The band of the scissor of CH2 bonded to two C (one mode per cell) at the reacting site before the step O-H* + O-Ru(EtCp)* → (O)2Ru* + EtCpH (earlier: Ru(EtCp)(dmpd) binds at O-H and loses dmpd as Hdmpd; dmpd = 2,4-dimethylpentadienyl) on amorphous SiO2 surface with 4.1 OH groups per nm² (1.5 nm² supercell) was studied in PBEsol (remark: not checked against measurements; one small patch, and a learned potential made the glass; rough, from few k-points), where its absolute IR intensity A per cell (E ∥ surface, both directions summed) equals 2.0 km/mol. Within r2SCAN molecular dynamics, the recoil ejection of O from the surface of initially bare cubic TaN(100), then modified (added O: 10.4 per nm²) (outermost O atom with 2 O-Ta bonds to the surface, 9.677 eV recoil along the outward surface normal, 0.77 nm² cell, 0 K, single trajectory) is found to have a local magnetic moment in the atomic spheres of the O at 5.14 fs of 0.00 μB, a local magnetic moment in the atomic spheres of the O at 11.28 fs of 0.00 μB, a local magnetic moment in the atomic spheres of the O at 19.58 fs of 0.93 μB, a local magnetic moment in the atomic spheres of the O at 30.57 fs of 1.20 μB, a local magnetic moment in the atomic spheres of the O at 44.23 fs of 1.31 μB and a local magnetic moment in the atomic spheres of the O at 60.1 fs of 1.36 μB. Within HSE06 on r2SCAN geometries, an O atom (bonded to 1 In and 2 Ga; 3.83 Å from the defect) at interstitial H (charge -1; as a hydroxyl; nearest metals Ga at 2.5 Å, In at 2.7 Å, In at 3.0 Å, Ga at 3.1 Å and Zn at 3.1 Å) in amorphous oxide with a metal composition of In:Ga:Zn = 1:2:1 (remark: such values missed their lab check; a learned potential made the glass; it may ionize in a larger cell; metals trap two of the electrons, and in HSE06 such forms are almost never as stable as charge +1) is found to have a ¹⁷O quadrupolar coupling constant C_Q of 5.43 MHz. trisilylamine adsorbed on fluorinated anatase TiO2(101), with 5.2 terminal F and 5.2 bridging F per nm² (non-dissociative adsorption, θ = 0.86 nm⁻²) was studied in r2SCAN+rVV10 (remark: the gap nearly closes, so it's sensitive to the cell and method; at best metastable, as a reacted form is lower in r2SCAN+rVV10), where its Q_Bader(adsorbate), net equals 0.06 e and its vacuum level shift upon adsorption equals -0.06 eV. Within TASK on r2SCAN geometries, ZnO (space group P63mc) with 1.39% H occupancy of the O sites (5.9×10²⁰ H atoms per cm³) (periodic charge-neutral doping, pristine r2SCAN lattice constants, SOC not included) (remark: not checked against measurements) is found to have a ratio of free-electron concentration to dopant concentration of 1. Al(N(CH3)2)2(Me-amd)* → Al(N(CH3)2)(Me-amd)* + N(CH3)2* on the Al/Ru-terminated RuAl(110) surface (Me-amd: N,N'-dimethylacetamidinate) was studied in r2SCAN+rVV10//rev-vdW-DF2 (remark: this method puts whole depositions too far uphill; the slab's lower magnetic state isn't used), where its reaction energy relative to isolated adsorbed species, without coadsorbate interactions equals -0.26 eV. An O atom (of a hydroxyl; neighbours Ga at 1.83 Å (which has 4 O), Ga at 1.92 Å (3 O); H at 1.054 Å; 1.05 Å from the defect) at interstitial H (charge -1; as a hydroxyl; nearest metals Ga at 2.3 Å, Ga at 2.4 Å, Ga at 2.6 Å, Ga at 2.7 Å and Zn at 3.1 Å) in amorphous Ga-Zn oxide (Ga:Zn = 5:1) was studied in HSE06 ΔSCF on r2SCAN geometries (remark: a learned potential made the glass; metals trap two of the electrons; without the cell's charged background, about 0.2 eV higher per unit of positive charge), where its core-electron binding energy shift ΔCEBE of O 1s from the O mean in the defect-free film equals 0.81 eV. An Al atom (bonded to 3 O, and to Cu of the surface) of intact adsorbed Al(OMe)3 on adsorbate-free Cu (111) facet (at a coverage of 1.14/nm²) was studied in PBEsol ΔSCF on r2SCAN+rVV10 geometries (remark: not checked against measurements), where its core-level Al 2p3/2 binding-energy shift (relative to Al bonded to 3 O in gaseous Al(OMe)3, after adding the adsorbate-free surface's work function) equals -2.33 eV. HF adsorbed on Ru/Si-terminated CsCl-type RuSi(110) precovered with 10.3 F per nm² (0.97 nm² cell) was studied in r2SCAN+rVV10//rev-vdW-DF2 (remark: the same calculation in rev-vdW-DF2 missed its lab check on clean surfaces; the surface itself rearranges; the layer rearranges into a lower form than its reference; the layer has a lower arrangement that the search missed; the search may have missed a lower arrangement of the layer; may include a further rebuilding of the surface; the layer is metastable; it binds differently on the clean surface), where its ΔΔE_ads vs. clean surface (positive = weaker binding) equals -0.41 eV. Within r2SCAN, an O atom (bonded to 2 In and 2 Zn; 3.20 Å from the defect) at interstitial H (charge +1; as a hydroxyl; nearest metals Zn at 2.5 Å, Zn at 2.5 Å, In at 2.7 Å, In at 2.7 Å and In at 2.8 Å) in amorphous In-Zn-O with In:Zn = 5:1 (remark: such values missed their lab check; a learned potential made the glass) is found to have a ¹⁷O quadrupolar coupling constant C_Q of 4.18 MHz and an asymmetry parameter η of the electric field gradient tensor of 0.64. A Re substitutional on Zr (ReZr) in O2Zr in Pca2_1 (at the chemical-potential limit giving the lowest formation energy, Δμ(Re) = 0 eV, Δμ(Zr) = -6.26 eV (elemental references)) was studied in r2SCAN with HSE06 band edges (remark: an unsure finite-size correction; not checked against measurements), where its formation energy at the VBM for charge state -5 equals 24.32 eV. A Xe atom (bonded to Pd of the surface) of reacted XeF2 (split into Xe (on Pd) and 2 × F (on Pd)) on bare Pd(111) (coverage 0.95 per nm²) was studied in r2SCAN+rVV10 (remark: other products may be lower), where its interatomic distance of the Xe-Pd bond (adsorbate to substrate) equals 2.94 Å and its height z (z = 0 at the top heavy atom of the adsorbate-free surface) equals 3.0 Å. The reaction Si-O + CH3OH → Si-OCH3 + H-O of one molecule with one Si-O bond in methylated silica glass (SiCOH) with equal numbers of methyl groups and Si atoms (simulation cell Si22C22O33H66) (one bond selected for low E_product, r = 1.63 Å, θ(Si–O–Si) = 128°, nearest neighbors of attacked Si: 4 O, of leaving O: 2 Si) was studied in transition-state theory on r2SCAN+rVV10 (remark: not checked against measurements; the glass is a bond-switching model; no tunnelling or back reaction), where its log10(A/s⁻¹) at 25 °C (ZPE term included in A) equals 13.8, its log10 rate coefficient (s⁻¹, molecule already at the bond, 400 °C) equals -0.3, its log10 of the number of reactions per bond per second at 400 °C when equilibrated with the gas at 1 bar equals -8.9, its log10(A/s⁻¹) at 400 °C (ZPE term included in A) equals 12.9, its log10 rate coefficient (s⁻¹, molecule already at the bond, 900 °C) equals 5.1 and its log10 of the number of reactions per bond per second at 900 °C when equilibrated with the gas at 1 bar equals -3.4. Within transition-state theory on r2SCAN+rVV10 with RPBE's prefactor, an Os monomer on Ni(100) (remark: this method missed its lab check on barriers) is found to have a hopping rate per path in the easiest direction at 25 °C of 8.1e-07 s⁻¹, a hopping rate per path in the easiest direction at 100 °C of 0.0042 s⁻¹, a hopping rate per path in the easiest direction at 250 °C of 73 s⁻¹ and a hopping rate per path in the easiest direction at 400 °C of 16000 s⁻¹. Within HSE06 ΔSCF on r2SCAN+rVV10 geometries, a Ga atom (in C2H6GaO; bonded to O and C, and to 2 O of the surface) of the adsorbed product of the step O-GaEt2* + H2O → O-GaEt(OH)* + C2H6 (earlier: GaEt3 binds at O-H and loses Et as C2H6) on OH-covered β-Ga2O3(010) (terminal hydroxyl density 5.8 nm⁻², bridging hydroxyl density 5.8 nm⁻²) (at a coverage of 0.73/nm²) (remark: its lab check passed, but had no case like this; its calibration, in a metal, may not carry over; the product may have lower forms) is found to have a Ga 2p3/2 binding energy (referenced to the vacuum level of the adsorbate-free surface, calibrated to one measured line) of 1122.96 eV. An Y substitutional on Hf paired with a Zr substitutional on Hf (YHf–ZrHf) in monoclinic HfO2 (charge +1, spin 1, about C1 symmetry, nucleus: O with 3 Hf at 2.06 to 2.16 Å, 2.6 Å from the atom with the most spin) was studied in HSE06, where its Np↑ − Np↓ in the atom's PAW sphere equals 0.081 electrons. Within rev-vdW-DF2, outward hopping of atomic C at the Mo(111) facet (1.9 C atoms/nm², from the lowest-energy site at a depth of 2.15–4.3 Å to the lowest-energy site within 2.15 Å below the surface) (remark: this method missed its lab check) is found to have an overall classical barrier height (ZPE excluded) of 1.64 eV, a zero-point vibrational energy (ZPVE) correction to the barrier height of -0.04 eV and a preexponential factor A at 300 °C of 8.6e+12 s⁻¹. A Ga substitutional on Hf paired with a Si substitutional on Hf (GaHf–SiHf) in HfO4Zr in Pc (orthorhombic (polar), alternately stacked (001) planes of Hf and Zr, defect charge -1, C1 point symmetry) was studied in PBEsol at r2SCAN's lattice, where its average distance between the defect Si atom and 4 neighboring O atoms equals 1.673 Å. An O atom (bonded to 4 Zn; 3.58 Å from the defect) at interstitial H (charge -1; as H on metal; nearest metals Zn at 1.6 Å, Zn at 1.7 Å, Zn at 2.5 Å, Zn at 3.0 Å and Ga at 3.0 Å) in amorphous Ga-Zn-O with Ga:Zn = 1:5 was studied in r2SCAN (remark: such values missed their lab check; a learned potential made the glass; usually not the lowest form at this charge; includes a lasting rearrangement of the glass), where its ¹⁷O quadrupolar coupling constant C_Q equals 2.93 MHz and its asymmetry parameter η of the electric field gradient tensor equals 0.86. interstitially incorporated Na in amorphous Pd80Si20 (largest-void insertion with ionic relaxation, mean of the per-site values) was studied in r2SCAN (remark: not checked against measurements; a learned potential made the glass), where its E_sol (ref. bulk Na) equals 0.50 eV and its insertion energy at the transition state of the easiest hop, with respect to bulk Na equals 1.44 eV. The band of the antisymmetric Si-N stretch of NH2 bonded to two Si (mixed with the bend of NH bonded to two Si; 2 modes per cell) at the reacting site after the step N-MoF5* + N2H4 → N-MoF4(NHNH2)* + HF (earlier: MoF6 binds at N-H and loses F as HF; one surface proton had also moved) on β-Si3N4(0001) with 6.0 NH2 and 6.0 NH per nm² (1.5 nm² cell) was studied in PBEsol (remark: not checked against measurements; the product may have lower forms; less sure, as it couples to atoms that were held), where its infrared intensity per cell for polarization perpendicular to the surface equals 3.2 km/mol. Within RPBE//rev-vdW-DF2, the reaction Ir(hfac)(CO)2* → Ir(CO)2* + hfac* on Ir(111) precovered with 6.2 CH3 per nm² (1.61 nm² cell, hfac: hexafluoroacetylacetonate) (remark: the barrier may be too high, as the path starts above the reactants' lowest state; the clean surface's value is doubtful) is found to have a transition-state energy relative to that on the clean surface, both referenced to the gas phase of 3.55 eV. Within r2SCAN+rVV10, an unsupported ZnO(100) film (NaCl structure, Fm-3m, 8 cation layers) (double-sided adsorption, 2 H2O per side per (2×2) cell of 36 Å²) (remark: not checked against measurements) is found to have a mean nearest-neighbor cation–anion distance in cation layer 1 from the surface (two-face average) of 2.067 Å, a mean nearest-neighbor cation–anion distance in cation layer 2 from the surface (two-face average) of 2.134 Å, a mean nearest-neighbor cation–anion distance in cation layer 3 from the surface (two-face average) of 2.128 Å and a mean nearest-neighbor cation–anion distance in cation layer 4 from the surface (two-face average) of 2.129 Å. Within HSE06, Sn on Ga's site next to interstitial F in wurtzite GaN in P63mc (charge +1, spin 1/2, about C1 symmetry, nucleus: N with 4 Ga at 1.93 to 1.96 Å, 2.74 Å from the atom with the most spin) is found to have a smallest-magnitude principal value of the ¹⁴N hyperfine tensor of 9.55 MHz, an intermediate-magnitude principal value of the ¹⁴N hyperfine tensor of 9.68 MHz, a largest-magnitude principal component of the nitrogen-14 hyperfine interaction of 22.5 MHz and a part of the ¹⁴N hyperfine constant a_iso due to core-electron spin polarization of -4.14 MHz. substitutional titanium on an tantalum site in a-Ni50Ta50 (sample mean, one value per site) was studied in r2SCAN (remark: not checked against measurements; a learned potential made the glass; only 2 sites gave a value; sites were chosen for an easy hop of the host's atom), where its binding energy of the solute–V_Ta pair at neighbouring sites (positive = bound) equals 0.09 eV and its barrier to jump into a neighbouring Ta vacancy equals 0.13 eV. the reaction Al(iPr-amd)(C2H5)2* → Al(iPr-amd)(C2H5)* + C2H5* on Al-terminated NiAl(100) (iPr-amd: N,N'-diisopropylacetamidinate) was studied in harmonic transition-state theory on optB88-vdW//rev-vdW-DF2 (remark: the same calculation in rev-vdW-DF2 missed its lab check on barriers; a bond is so stretched that an adsorbate may be little more than its pieces), where its log10 of the rate constant of the forward reaction in s⁻¹ at 200 °C equals 9.2, its log10 of the rate constant of the forward reaction in s⁻¹ at 300 °C equals 9.7 and its log10 of the rate constant of the forward reaction in s⁻¹ at 400 °C equals 10.1. Within r2SCAN, a S substitutional on As paired with a Ga vacancy (SAs–VGa) in CuAu-type As2GaIn (In and Ga in alternate (001) planes (the real alloy is mostly random), charge -2, Cs symmetry, local vibrational mode: the 2nd highest of 2) is found to have a fractional contribution of the defect's sulfur atom to the kinetic energy of the mode of 0.84, a kinetic energy distribution (KED) fraction for the more strongly contributing of 2 In atoms located 2.56 Å from the defect S of 0.04, a fractional contribution to the mode's kinetic energy from the smaller contributor of 2 indium atoms 2.56 Å from the defect's sulfur of 0.04 and an angle between the c axis and the displacement of the defect S atom of 90 deg. Cr diffusion via vacancies in MoP in P-6m2 (substituting for Mo, as a complex with a vacant Mo site) was studied in PBEsol on r2SCAN geometries, where its local magnetic moment on Cr in the most stable configuration equals 0 μB. Within RPBE on r2SCAN geometries, Sb hopping between interstitial positions in CTa in Fm-3m (remark: not checked against measurements) is found to have an activation energy for migration in three dimensions of 4.16 eV, a highest saddle-point energy along the Sb diffusion path relative to bulk Sb of 16.99 eV, a true interstitial energy above the ground-state configuration on a host lattice site of 3.27 eV and an Em for the direct interstitial mechanism, solute never residing on a host site of 1.05 eV. The O atom (of those within 4 Å) whose 1s level changes most at an O vacancy holding one H (charge +1) in amorphous In-Ga-Zn oxide (In:Ga:Zn = 3:1:2) was studied in r2SCAN (remark: such values missed their lab check; a learned potential made the glass; some sites aren't minima in HSE06; some sites include a lasting rearrangement of the glass), where its ¹⁷O C_Q magnitude (mean of 21 sites) equals 3.94 MHz, its minimum absolute nuclear quadrupole coupling constant C_Q of oxygen-17 among 21 sites equals 1.23 MHz, its greatest magnitude of C_Q = e²qQ/h for ¹⁷O among 21 sites equals 5.61 MHz and its 1σ scatter of absolute ¹⁷O C_Q values over 21 sites equals 1.11 MHz. the reaction Al(CH3)3* → Al(CH3)2* + CH3* on Al-terminated θ-CuAl2(001) precovered with 2.2 Me-amd per nm² (1.83 nm² cell, Me-amd: N,N'-dimethylacetamidinate) was studied in harmonic transition-state theory on RPBE//rev-vdW-DF2 (remark: the layer has a lower arrangement that the search missed), where its 300 °C reverse rate constant per site at unit coverages, log10(k/s⁻¹) equals 4.7 and its log10 of the reactive sticking probability at 300 °C, assuming no blocking by the layer equals -14.8. The recoil ejection of OH from the surface of Si0.5Ge0.5(100) (2×1), H-capped on every dimer atom, with 13.1 nm⁻² of extra O added (COM kick to OH along the outward normal, E_recoil = 7.268 eV, 1 O-Si bond to slab, group's O at depth 0.26 Å from topmost atom, A_cell = 1.22 nm², T = 0 K, one run) was studied in r2SCAN molecular dynamics, where its normal component of the OH kinetic energy after 6.23 fs equals 5.34 eV, its normal component of the OH kinetic energy after 13.83 fs equals 3.14 eV, its normal component of the OH kinetic energy after 22.8 fs equals 1.83 eV, its normal component of the OH kinetic energy after 34.8 fs equals 1.22 eV, its normal component of the OH kinetic energy after 49.8 fs equals 0.94 eV and its normal component of the OH kinetic energy after 66.3 fs equals 0.79 eV.